{"formula": "silver gold oxide (AgAuO2)", "sg": "P2_1/c, No. 14", "case": "(111) face", "xc": "r2SCAN", "VBM depth below vacuum [eV]": 5.9}
{"formula": "Sr2Ca2As2O", "sg": "I4/mmm", "case": "(001) surface", "xc": "r2SCAN+rVV10", "VBM depth below vacuum [eV]": 3.0}